DFT results

formula	system	theory	remark	top filled electronic level, measured from the vacuum level on the side where the atom sits [eV]	LUMO level, with the atom-side vacuum level as zero [eV]
single Cd atom on freestanding InSe monolayer with one Se vacancy in the top Se layer	where it lands from above, in a periodic sheet of 63 atoms	r²SCAN+rVV10	-	-5.58	-4.22
one Pb atom on free-standing monolayer 1T-ZrS2 with one S vacancy in the upper face	where it lands from above, in a periodic sheet of 47 atoms	r²SCAN+rVV10	the spin state depends on the k-mesh	-5.03	-4.93